{"formula": "magnesium hexafluorotitanate (MgTiF₆)", "sg": "Fm3̄m", "xc": "r2SCAN+D3(BJ)", "cell volume per atom [Å3/atom]": 14}